First-principles data

polar orthorhombic (Pca21) Hf0.75Zr0.25O2 with Ge on 3.12% of the cation sites (all stresses relaxed to zero, one SQS model Hf23Zr8GeO64, homogeneous (not domain-wall) switching with polar and spacer layers swapped) was studied in DFT-LDA (remark: the same calculation in r2SCAN+rVV10 missed its lab check; another path to the same state is lower; real films switch at far lower fields), where its intrinsic coercive field from the path's steepest slope (forward) equals 19.0 MV/cm and its intrinsic coercive field from the path's steepest slope (backward) equals 19.1 MV/cm.

wurtzite-type AlN containing Zr at 6.25% of cation sites and charge-balancing cation vacancies at 2.08% of cation sites (ε = 0% (biaxial), (0001) film, Al44Zr3N48 SQS supercell, collective wurtzite-to-wurtzite inversion via the layered-hexagonal geometry) was studied in DFT (PBEsol) (remark: the same calculation in r2SCAN+rVV10 missed its lab check; real films switch at far lower fields), where its intrinsic coercive field from the path's steepest slope (forward) equals 27.7 MV/cm and its intrinsic coercive field from the path's steepest slope (backward) equals 27.7 MV/cm.

Within DFT-LDA, Ga-doped polar orthorhombic ZrO2 (Pca2₁) with Ga on 6.25% of cation sites and charge-compensating vacancies on 1.56% of O sites ((001) film with ε_xx = ε_yy = +1% in the film plane, one Zr30Ga2O63 SQS supercell, homogeneous reversal via space group Pbcm, O atoms traversing the cation planes) (remark: the same calculation in r2SCAN+rVV10 missed its lab check; real films switch at far lower fields) is found to have an intrinsic coercive field from the path's steepest slope (forward) of 15.6 MV/cm and an intrinsic coercive field from the path's steepest slope (backward) of 13.7 MV/cm.

Within DFT (PBEsol), polar orthorhombic (Pca21) ZrO2 with uncompensated vacancies on 1.56% of the O sites ((001) film at 0% biaxial strain, Zr32O63 cell, uniform polarization reversal through the tetragonal structure) (remark: the same calculation in r2SCAN+rVV10 missed its lab check; real films switch at far lower fields) is found to have an intrinsic coercive field from the path's steepest slope (forward) of 10.5 MV/cm and an intrinsic coercive field from the path's steepest slope (backward) of 10.6 MV/cm.

polar orthorhombic (Pca21) HfO2 with N on 3.12% of the anion sites and compensating vacancies on 1.56% of the O sites ((111) film, in-plane strain -2% (biaxial), Hf32O61N2 cell, uniform P → −P via Pbcm, O ions crossing cation planes) was studied in r2SCAN meta-GGA (remark: the same calculation in r2SCAN+rVV10 missed its lab check; real films switch at far lower fields), where its intrinsic coercive field from the path's steepest slope (forward) equals 20.5 MV/cm and its intrinsic coercive field from the path's steepest slope (backward) equals 19.8 MV/cm.

Within r²SCAN+rVV10, polar orthorhombic (Pca21) ZrO2 with Gd on 12.5% of the cation sites and F on 6.25% of the anion sites (stress-free, one quasi-random Zr28Gd4O60F4 cell, uniform polarization reversal through the tetragonal structure) (remark: this method missed its lab check; the tetragonal structure is distorted; real films switch at far lower fields) is found to have an intrinsic coercive field from the path's steepest slope (forward) of 13.1 MV/cm and an intrinsic coercive field from the path's steepest slope (backward) of 7.7 MV/cm.

Ca-doped polar orthorhombic HfO2 (Pca2₁) with Ca on 6.25% of cation sites and charge-compensating vacancies on 3.12% of O sites (biaxially strained (+2%) (001) film, single Hf30Ca2O62 SQS, coherent polarization reversal through the tetragonal structure) was studied in DFT-LDA (remark: the same calculation in r2SCAN+rVV10 missed its lab check; real films switch at far lower fields), where its intrinsic coercive field from the path's steepest slope (forward) equals 12.3 MV/cm and its intrinsic coercive field from the path's steepest slope (backward) equals 45.7 MV/cm.